Formula; Symmetry; Case; Theory; Result
Cd3Sr4Si5; P63/mmc, hexagonal; spin-orbit: if heavy; r2SCAN meta-GGA; 300 K resistivity of 8-nm-wide square nanowires from r2SCAN, corrected for spin-orbit interaction where applicable 160.8 μΩ-cm
TiScN2; R-3m, rhombohedral; -; r2SCAN meta-GGA; "300 K resistivity of 8-nm-wide square nanowires from r2SCAN, corrected for spin-orbit interaction where applicable 28.8 μΩ-cm; Drude relaxation time at 300 K 9.7 fs; electrical resistivity due to phonon scattering at 77 K in the Ziman approximation, using r2SCAN with any correction for spin-orbit interaction 0.74 μΩ-cm; intraband plasma energy at the r2SCAN level 5.74 eV; phonon-limited TCR at 300 K (r2SCAN, including any SOC correction) 0.489 % per K; r2SCAN electrical resistivity anisotropy ratio (max/min, including any SOC correction) 1.07"
Nb2Ba3O7; I4/mmm, tetragonal; -; r2SCAN meta-GGA; "300 K resistivity of 8-nm-wide square nanowires from r2SCAN, corrected for spin-orbit interaction where applicable 24.0 μΩ-cm; electron Drude lifetime τ_D at T = 300 K from r2SCAN, with spin–orbit correction if any 21.8 fs; electrical resistivity due to phonon scattering at 77 K in the Ziman approximation, using r2SCAN with any correction for spin-orbit interaction 1.41 μΩ-cm; plasma energy ħω_p calculated with r2SCAN, including any SOC shift 3.32 eV; phonon-limited TCR at 300 K (r2SCAN, including any SOC correction) 0.472 % per K; r2SCAN electrical resistivity anisotropy ratio (max/min, including any SOC correction) 16.54"
In3Mg5; Cmmm, orthorhombic; spin-orbit: if heavy; r2SCAN meta-GGA; 300 K resistivity of 8-nm-wide square nanowires from r2SCAN, corrected for spin-orbit interaction where applicable 21.1 μΩ-cm
InTi2N MAX phase; -; -; r2SCAN meta-GGA; "300 K resistivity of 8-nm-wide square nanowires from r2SCAN, corrected for spin-orbit interaction where applicable 54.0 μΩ-cm; Drude relaxation time at 300 K 12.6 fs; electrical resistivity due to phonon scattering at 77 K in the Ziman approximation, using r2SCAN with any correction for spin-orbit interaction 2.90 μΩ-cm; intraband plasma energy at the r2SCAN level 3.40 eV; phonon-limited TCR at 300 K (r2SCAN, including any SOC correction) 0.424 % per K; r2SCAN electrical resistivity anisotropy ratio (max/min, including any SOC correction) 1.09"
SrCa2Ag4; Immm; -; r2SCAN meta-GGA; "300 K resistivity of 8-nm-wide square nanowires from r2SCAN, corrected for spin-orbit interaction where applicable 22.1 μΩ-cm; electron Drude lifetime τ_D at T = 300 K from r2SCAN, with spin–orbit correction if any 18.8 fs; electrical resistivity due to phonon scattering at 77 K in the Ziman approximation, using r2SCAN with any correction for spin-orbit interaction 2.97 μΩ-cm; plasma energy ħω_p calculated with r2SCAN, including any SOC shift 4.34 eV; phonon-limited TCR at 300 K (r2SCAN, including any SOC correction) 0.343 % per K; electrical resistivity anisotropy ratio (max/min) 2.09"
Sc3SeS2; P63/mmc, hexagonal; spin-orbit: if heavy; r2SCAN meta-GGA; 300 K resistivity of 8-nm-wide square nanowires from r2SCAN, corrected for spin-orbit interaction where applicable 69.4 μΩ-cm
InPd5Se2; I4/mmm, tetragonal; -; r2SCAN meta-GGA; "300 K resistivity of 8-nm-wide square nanowires from r2SCAN, corrected for spin-orbit interaction where applicable 54.0 μΩ-cm; Drude relaxation time at 300 K 11.2 fs; electrical resistivity due to phonon scattering at 77 K in the Ziman approximation, using r2SCAN with any correction for spin-orbit interaction 10.59 μΩ-cm; intraband plasma energy at the r2SCAN level 2.78 eV; phonon-limited TCR at 300 K (r2SCAN, including any SOC correction) 0.351 % per K; r2SCAN electrical resistivity anisotropy ratio (max/min, including any SOC correction) 4.99"
Zr2BC; Cmcm, orthorhombic; -; r2SCAN meta-GGA; "300 K resistivity of 8-nm-wide square nanowires from r2SCAN, corrected for spin-orbit interaction where applicable 30.1 μΩ-cm; electron Drude lifetime τ_D at T = 300 K from r2SCAN, with spin–orbit correction if any 12.8 fs; electrical resistivity due to phonon scattering at 77 K in the Ziman approximation, using r2SCAN with any correction for spin-orbit interaction 2.06 μΩ-cm; plasma energy ħω_p calculated with r2SCAN, including any SOC shift 3.75 eV; phonon-limited TCR at 300 K (r2SCAN, including any SOC correction) 0.463 % per K; r2SCAN electrical resistivity anisotropy ratio (max/min, including any SOC correction) 2.16"
AlZr3N2; P63/mmc; -; r2SCAN meta-GGA; "300 K resistivity of 8-nm-wide square nanowires from r2SCAN, corrected for spin-orbit interaction where applicable 83.6 μΩ-cm; electron Drude lifetime τ_D at T = 300 K from r2SCAN, with spin–orbit correction if any 10.3 fs; phonon contribution to the electrical resistivity at 77 K (Ziman formula) 6.22 μΩ-cm; plasma energy ħω_p calculated with r2SCAN, including any SOC shift 2.72 eV; phonon-limited TCR at 300 K (r2SCAN, including any SOC correction) 0.419 % per K; r2SCAN electrical resistivity anisotropy ratio (max/min, including any SOC correction) 1.14"
ZnTi3O; Cmcm, orthorhombic; -; r2SCAN meta-GGA; "300 K resistivity of 8-nm-wide square nanowires from r2SCAN, corrected for spin-orbit interaction where applicable 27.4 μΩ-cm; electron Drude lifetime τ_D at T = 300 K from r2SCAN, with spin–orbit correction if any 9.6 fs; electrical resistivity due to phonon scattering at 77 K in the Ziman approximation, using r2SCAN with any correction for spin-orbit interaction 4.87 μΩ-cm; plasma energy ħω_p calculated with r2SCAN, including any SOC shift 3.37 eV; temperature coefficient of the phonon-limited resistivity at 300 K 0.395 % per K; r2SCAN electrical resistivity anisotropy ratio (max/min, including any SOC correction) 4.82"
PdBe2; Fddd; -; r2SCAN meta-GGA; "300 K resistivity of 8-nm-wide square nanowires from r2SCAN, corrected for spin-orbit interaction where applicable 18.1 μΩ-cm; electron Drude lifetime τ_D at T = 300 K from r2SCAN, with spin–orbit correction if any 13.8 fs; electrical resistivity due to phonon scattering at 77 K in the Ziman approximation, using r2SCAN with any correction for spin-orbit interaction 1.14 μΩ-cm; plasma energy ħω_p calculated with r2SCAN, including any SOC shift 5.67 eV; phonon-limited TCR at 300 K (r2SCAN, including any SOC correction) 0.433 % per K; r2SCAN electrical resistivity anisotropy ratio (max/min, including any SOC correction) 2.21"
RuScGe; P-62m, hexagonal; -; r2SCAN meta-GGA; "300 K resistivity of 8-nm-wide square nanowires from r2SCAN, corrected for spin-orbit interaction where applicable 31.5 μΩ-cm; electron Drude lifetime τ_D at T = 300 K from r2SCAN, with spin–orbit correction if any 7.3 fs; electrical resistivity due to phonon scattering at 77 K in the Ziman approximation, using r2SCAN with any correction for spin-orbit interaction 13.52 μΩ-cm; intraband plasma energy at the r2SCAN level 2.87 eV; phonon-limited TCR at 300 K (r2SCAN, including any SOC correction) 0.360 % per K; r2SCAN electrical resistivity anisotropy ratio (max/min, including any SOC correction) 39.02"
Y3C; Immm, orthorhombic; -; r2SCAN meta-GGA; "300 K resistivity of 8-nm-wide square nanowires from r2SCAN, corrected for spin-orbit interaction where applicable 62.8 μΩ-cm; electron Drude lifetime τ_D at T = 300 K from r2SCAN, with spin–orbit correction if any 7.1 fs; electrical resistivity due to phonon scattering at 77 K in the Ziman approximation, using r2SCAN with any correction for spin-orbit interaction 14.64 μΩ-cm; plasma energy ħω_p calculated with r2SCAN, including any SOC shift 2.65 eV; phonon-limited TCR at 300 K (r2SCAN, including any SOC correction) 0.380 % per K; electrical resistivity anisotropy ratio (max/min) 3.88"
CsCl-type ruthenium monosilicide; Pm-3m, cubic; -; r2SCAN meta-GGA; "300 K resistivity of 8-nm-wide square nanowires from r2SCAN, corrected for spin-orbit interaction where applicable 24.8 μΩ-cm; Drude relaxation time at 300 K 32.6 fs; electrical resistivity due to phonon scattering at 77 K in the Ziman approximation, using r2SCAN with any correction for spin-orbit interaction 0.63 μΩ-cm; intraband plasma energy at the r2SCAN level 5.74 eV; phonon-limited TCR at 300 K (r2SCAN, including any SOC correction) 0.381 % per K; r2SCAN electrical resistivity anisotropy ratio (max/min, including any SOC correction) 1.00"
Pd12NbSc3; Im-3m, cubic; spin-orbit: if heavy; r2SCAN meta-GGA; 300 K resistivity of 8-nm-wide square nanowires from r2SCAN, corrected for spin-orbit interaction where applicable 29.6 μΩ-cm